Simulation summary

With HISS, we obtain for a vacancy of O next to a vacancy of O in α-quartz SiO2 [P3221] (net spin 0 μB at charge +2 and 1 μB at charge +1) (remark: one charge is never the lowest (negative U); an unsure charge correction; other motions may carry the capture; the carrier changes its orbital on the way; such barriers missed their lab check, and real ones can be far lower) a Marcus-theory energy barrier to electron capture, initial charge +2 of 1.20 eV.
Calculations on the P–B complex (P_{N}–B_{Ga}) in wurtzite GaN (charge +1, spin 1/2, about Cs symmetry, nucleus: N with 1 B at 1.57 Å and 3 Ga at 2.02 to 2.05 Å, 2.83 Å from the atom with the most spin, mean of 2 alike) with r²SCAN on HSE06 geometries (remark: this charge is never the stable one) yield a ¹⁴N nuclear quadrupole coupling constant of -0.89 MHz and an integrated spin magnetization in the atom's Voronoi volume of 0.090 electrons.
With rev-vdW-DF2, we obtain for the band of the Ga-O stretch of OH bonded to Ga (3 modes per cell) at the reacting site after the step O-H* + SiMe3(NMe2) → O-SiMe3* + HNMe2 on GaAs(110) slab with a single H adsorbed on every top-layer As and a single OH on every top-layer Ga (1.4 nm² cell) (remark: not checked against measurements; the product may have lower forms) an IR intensity per cell with the field normal to the surface of 31 km/mol.
With r²SCAN, we obtain for an O atom (bonded to 3 In and 1 Ga; 2.70 Å from the defect) at an O vacancy (charge +2; the missing O was bonded to 1 In and 2 Ga; nearest metals Ga at 1.7 Å, Ga at 2.2 Å, In at 2.3 Å, Zn at 3.1 Å and In at 3.3 Å) in a-InGaZnO (In:Ga:Zn = 2:1:1) (remark: such values missed their lab check; a learned potential made the glass; includes a lasting rearrangement of the glass) a ¹⁷O quadrupolar coupling constant C_Q of 4.09 MHz and a quadrupolar asymmetry parameter ηQ of 0.38.
With r²SCAN on HSE06 geometries, we obtain for La on Hf's site next to interstitial Cu in monoclinic HfO2 [P21/c] (charge +1, spin 1/2, about C1 symmetry, nucleus: La with 7 O at 2.23 to 2.46 Å, part of the defect, 3.07 Å from the atom with the most spin) (remark: hardly checked against measurements for such a metal; the isotropic part lacks core polarization) an A_iso(¹³⁹La) of -5.45 MHz and a ¹³⁹La dipolar hyperfine term A_dip (A∥ = A_iso + 2A_dip) of 0.76 MHz.
With RPBE ΔSCF on r²SCAN+rVV10 geometries, we obtain for a surface Ru atom (bonded to 9 Ru, and to Ru of the adsorbate; level with the adsorbate-free surface's top heavy atom; one of 3 alike) beside the adsorbed product of the step Ru(EtCp)2 → Ru(EtCp)* + EtCp* on bare Ru(0001) (coverage 0.99 per nm²) (remark: its lab check passed, but had no case like this; the product may have lower forms) a Ru 3d5/2 BE (vs. EF, one-point calibration to experiment) of 279.82 eV and a XPS chemical shift of Ru 3d5/2 from the substrate component of -0.18 eV.
With HISS, we obtain for C_i near the interface of nitrided SiO2 with polar-face 4H-SiC (5.4 Å into the 4H-SiC from interface 2, the C face, (000-1), of 4H-SiC against nitrided SiO2, bonded to 1 C + 2 Si at charge +2, bonded to 4 Si at charge -2) (remark: one site in one model; the defect moves or rebonds away from this site; its depth differs with its charge; the same calculation in HSE06 missed its lab check) a -1/-2 trap level above the valence band edge of 4H-SiC of 3.42 eV.
Calculations on diffusion of subsurface S toward the Cu(100) surface (1.7 S atoms/nm², from its most stable site 2.15 to 4.3 Å deep to that on the surface) with BEEF-vdW + harmonic transition-state theory on rescaled rev-vdW-DF2 geometries and vibrations (remark: not checked against measurements; the saddle leads to a state with a displaced host atom) yield a log₁₀ rate constant (s⁻¹) at 200 °C of 12.1, a log₁₀ rate constant (s⁻¹) at 300 °C of 12.2 and a log₁₀ rate constant (s⁻¹) at 400 °C of 12.3.
Calculations on ZrCp adsorbed on Al-terminated D023-ZrAl3(110) with rev-vdW-DF2 (remark: this method missed its lab check) yield a formation energy w.r.t. Zr(s) + CH4(g) + H2(g) of 3.45 eV.
With HISS, we obtain for O-site C near the a-SiO2/a-InGaZnO4 interface (6.4 Å into the amorphous InGaZnO4 from interface 2) (remark: one site in one model; a metastable level in HSE06; the glass itself may hold the carrier; includes a wider rearrangement of the stack; an unsure charge correction; the same calculation in HSE06 missed its lab check) an ε(+5/+4) − E_VBM, a-InGaZnO4 of 0.81 eV.
Calculations on AlN (P63mc) with C on 2.78% of the Al sites (1.3×10²¹ cm⁻³) (periodic array of neutral dopants, at the undoped r2SCAN lattice, site symmetry m, no spin-orbit coupling) with LAK on r²SCAN geometries (remark: not checked against measurements) yield a net magnetisation per impurity atom of 1 μ_B, a C local moment of 0.47 μ_B and a local magnetic moment on the neighbors of C of 0.01 μ_B.
With rev-vdW-DF2, we obtain for Si2H6* → SiH3SiH2* + H* on Si-terminated CoSi2(111) with 2.7 Cp nm⁻² preadsorbed (1.49 nm² cell) (remark: the barrier may be far too high, as the path may not begin at the reactant's lowest pose; the layer rearranges into a higher form than its reference, and a lower one may exist; the search may have missed a lower arrangement of the layer; DFT didn't follow the whole path) a Si-H separation at the saddle point for the dissociating bond of 1.53 Å, an imaginary frequency of the transition state (magnitude, rigid slab) of 35 cm^-1, a net Bader charge of the adsorbate at the transition state of -0.01 e and a zero-point energy correction to the forward activation energy of -0.03 eV.
With rev-vdW-DF2, we obtain for an ordered monolayer of the thiol C6HF5S (R-SH → RS* + H*, R = pentafluorophenyl, H* on a surface anion) on pristine (10-10) face of AlN (4.32 molecules per nm², 2 per cell) (remark: this kind of calculation missed its lab check) a z_max(molecules) − z_max(uncoated surface), excluding H atoms of 7.4 Å.
Calculations on the vacancy–C complex (Vac_{Ru}–C_{i}) in Ru2Si [Pnma] (vacancy on the 4c Ru site whose nearest neighbor is Si at 2.45 Å) with r²SCAN yield a ΔV_rel, 192-site supercell of 3.8 Å3, a d_min(defect–Si) of 1.84 Å, a separation between the C defect and the vacancy center of 2.02 Å and a Bader charge of the C defect atom of -1.30 e.
Calculations on Ru diffusion along the coincidence interface of Rh(111) with N-terminated TiN(111) (matched at 16:13 surface cells, rotated by 13.9°, TiN strained by -0.4% and -0.4%) with RPBE (remark: the same calculation in r2SCAN missed its lab check; an idealized interface) yield a relative stability of substitutional Ru (energy above the lowest-energy Ru state there) of 0.00 eV and an energy of substitutional Ru paired with an Rh-site vacancy, relative to the lowest-energy Ru state there of 0.30 eV.
With HSE06, we obtain for the O–Si complex (O_{i}–Si_{La}) in hexagonal La2O3 (charge +2, spin 1/2, about Cs symmetry, nucleus: La with 7 O at 2.33 to 2.69 Å, 3.55 Å from the atom with the most spin) (remark: the isotropic part lacks core polarization) a smallest-magnitude principal value of the ¹³⁹La hyperfine tensor of 12.7 MHz, an intermediate-magnitude principal value of the HFC tensor A(¹³⁹La) of 12.8 MHz and a principal ¹³⁹La hyperfine coupling of largest magnitude of 45.4 MHz.
With r²SCAN on r²SCAN+rVV10 geometries, we obtain for reacted RuO4 (split into ORu (on Ti) and 3 × O (on Ti)) on bare Ti(0001) (coverage 0.84 per nm²) (remark: other products may be lower) a WF after adsorption of 4.19 eV.
Calculations on a surface O atom (bonded to 2 H and Ga; donating 2 H bonds to O; 0.1 Å below the adsorbate-free surface's top heavy atom) beside reacted MoF6 (split into F5MoO (with O from the slab, on Ga) and F (on Ga)) on hydroxylated β-Ga2O3(010), with 5.8 terminal OH and 5.8 bridging OH per nm² (coverage 0.73 per nm²) with HSE06 ΔSCF on r²SCAN+rVV10 geometries (remark: its lab check passed, but had no case like this; other products may be lower) yield an O 1s BE (vs. E_vac of the adsorbate-free surface, one-point calibration to experiment) of 538.05 eV and a XPS chemical shift of O 1s from the substrate component of 2.30 eV.
Calculations on Mn at an interstitial site (Mn_{i}) in zinc-blende ZnS [F-43m] with DD-RSH-CAM yield a d_min(Mn–S), q = +2 of 2.36 Å and a d_min(Mn–S), q = +1 of 2.34 Å.
Calculations on the Y–C complex (Y_{Zr}–C_{O}) in ordered Hf0.5Zr0.5O2 [Pc] (polar orthorhombic phase, Hf and Zr in alternate (001) planes, charge +2, spin 1/2, on the O site with 2 Hf and 2 Zr at a mean 2.19 Å, about C1 symmetry, nucleus: O with 1 C at 1.38 Å, 2 Zr at 2.16 to 2.50 Å and 1 Hf at 2.30 Å, 1.38 Å from the atom with the most spin) with r²SCAN on HSE06 geometries (remark: in a test radical the isotropic part was over 25% off the all-electron value) yield an a_iso(¹⁷O) of -18.6 MHz and a ¹⁷O dipolar hyperfine coupling T (A∥ = a_iso + 2T) of -15.0 MHz.
Calculations on the reaction CH3N(CH)CH* → CH3NCH* + CH* on Al/Ru-terminated RuAl(110) with r²SCAN+rVV10//rev-vdW-DF2 (remark: not checked against measurements; the slab's lower magnetic state isn't used) yield a surface reaction energy ΔE, each adsorbate in its own cell of -1.34 eV.
With r²SCAN with semicore states, we obtain for an In atom (bonded to 5 O at 2.15 to 2.27 Å) in amorphous In-Ga-Zn oxide (In:Ga:Zn = 2:1:2) (defect-free, quenched sample 6) (remark: such values missed their lab check, which had only other elements; a learned potential made the glass) a ¹¹⁵In quadrupolar coupling constant C_Q of 224 MHz.
With HSE06 on r²SCAN geometries, we obtain for a Zn atom (bonded to 4 O; to 5 O without the defect; 2.07 Å from the defect) at an O vacancy holding one H (charge -1; as H on metal; the missing O was bonded to 1 In and 3 Zn; nearest metals Zn at 1.7 Å, Zn at 1.9 Å, In at 2.0 Å, Zn at 2.1 Å and Zn at 3.3 Å) in a-InGaZnO (In:Ga:Zn = 3:1:2) (remark: such values missed their lab check; a learned potential made the glass; it may ionize in a larger cell; metals trap two of the electrons, and in HSE06 such forms are almost never as stable as charge +1) a nuclear quadrupole coupling constant C_Q of ⁶⁷Zn of -16.1 MHz.
With harmonic transition-state theory on r²SCAN+rVV10//rev-vdW-DF2, we obtain for H atom transfer from adsorbed Si2H6 to the Si-terminated Mo5Si3(110) surface, leaving SiH3SiH2* (remark: the same calculation in rev-vdW-DF2 missed its lab check on barriers; it probably has a faster way to split; no saddle, as the path falls straight to the products; a reactant or product has no intact minimum) a base-10 logarithm of the per-site reverse rate constant in s⁻¹ at 300 °C and unit coverages of 6.3.